DFT results

1. TiMnInC (space group P6₃mc, no. 186): r2SCAN+rVV10 formation energy -0.45 eV/atom
2. BeZn₂SeTe₂ (space group P3m1, no. 156): GGA-PBEsol elastic Debye temperature 267.2 K